According to r2SCAN, NdCo4Ga (P6/mmm) has an energy of formation of -0.17 eV per atom. At the r2SCAN level, EuPd2Al3 (P6/mmm) shows a mean energy of a set of vacancies of 1.37 eV. According to r²SCAN+rVV10, the (101) surface of ScZr2Sb (P42/mmc) has a surface energy of 1.44 J/m². According to band alignment in G0W0 (on r²SCAN's bands), the (101) surface of SrCa4O5 (C2/m) has an ionisation energy by G0W0 at the most stable face of 5.65 eV and an electron affinity by G0W0 of -0.62 eV. According to r²SCAN+rVV10, Nd4RuAl (F-43m) has a volume of 27.2 Å³ per atom. According to r2SCAN, a dilute Fe solute in Zr5C4 (R-3m) has a heat of solution of Fe of 1.55 eV, a heat of solution of Fe at saturation of 1.73 eV and a change of volume by one atom of Fe of -6.3 Å³. At the r2SCAN level, CuMg2InSe4 (Cm) shows an energy of formation of -0.98 eV per atom. According to r2SCAN, Mg5MnRh6 (Cmmm) has a largest atomic moment of 3.70 μB, a magnetisation of 0.00 T, a size of the spin polarisation at Fermi level of 0.00 % and a lead of parallel spins over the best other order of -75 meV per magnetic atom. According to HSE06, Cu$_2$CdSiTeSe$_3$ (Cm) has a calculated least direct gap of 1.41 eV and a calculated band gap with spin-orbit coupling of 1.29 eV. At the HSE06 level, Ba$_3$Si$_4$P$_6$ (P2$_1$/m) shows a calculated least direct gap of 1.08 eV and a calculated band gap with spin-orbit coupling of 1.08 eV. At the r2SCAN level, Cu$_3$ScO$_6$ (C2/m) shows a net moment of 0.00 μB per atom. At the r2SCAN level, AgCdGaTe$_3$ (Cm) shows a shear modulus of 16 GPa and a Young's modulus of 42 GPa. According to r2SCAN, Cu$_3$Ga(0001) surface (P6$_3$/mmc) (remark: on (0001), next to Cu) has a barrier to splitting gaseous CH4 in r2SCAN of 1.753 eV, a transition-state energy for splitting CH4 in r2SCAN of 1.75 eV and an energy of CH4's fragments side by side in r2SCAN of 0.79 eV. At the r2SCAN level, SrLaAl (P6$_3$/mmc) shows a volume of 32.8 Å³ per atom. At the r2SCAN level, Rh$_3$Cu$_5$ (R$\bar{3}$m) shows a mean energy of a set of vacancies of 1.25 eV. At the learned potential, on a structure that it relaxed and DFT didn't level, spinel Co$_2$GeO$_4$(1 0 0) surface (slab: large) shows an adsorption energy of COOH by a learned potential, on a structure that it relaxed and DFT didn't of -1.08 eV, an adsorption energy of HCOO by a learned potential, on a structure that it relaxed and DFT didn't of -1.53 eV and an adsorption energy of COOH less that of HCOO by a learned potential, on a structure that it relaxed and DFT didn't of 0.45 eV. At the r²SCAN+rVV10 level, KNaO (P4/nmm) shows a shear modulus of 21 GPa and a Young's modulus of 53 GPa. According to rev-vdW-DF2, Bi$_2$OS$_2$ (P4/nmm) has an energy of formation of -0.75 eV per atom. At the HSE06 level, CeBi2O4Se (P4/mmm) shows a calculated least direct gap of 1.50 eV and a calculated band gap with spin-orbit coupling of 0.72 eV. According to r²SCAN+U, inverse spinel FeGa$_2$O$_4$ (Imma) has a density of 5.90 g/cm³ and an energy above competing phases of 17 meV/atom. According to the study of adsorption in HSE06 (starting from r²SCAN's structures), Pt$_2$Ag(2 0 3) surface (Pnma) has an adsorption energy of S by HSE06 of -1.846 eV. According to r2SCAN, Pt$_{15}$CuSi$_8$ (I$\bar{4}$m2) has a volume of 15.4 Å³ per atom. According to r2SCAN, YTa(AsO$_4$)$_2$(SO$_4$) (Cc) has a depth of the self-trapped electron's level of 2.08 eV and an electron self-trapping energy of 0.98 eV. At the r2SCAN level, WMn2Ni9 (P4/mmm) shows a volume of 11.4 Å³ per atom.